Computed values

In experiments on BiAlO3 (perovskite, R3c), the density is 8.201 g/cm³ (from unit-cell volume). When BiAlO3 (R3m) is calculated with DFT-r2SCAN, the lattice constant a is 5.369 Å, the lattice constant c is 6.717 Å, the density is 8.435 g/cm³ and the mean distance to the nearest neighbour is 1.941 Å.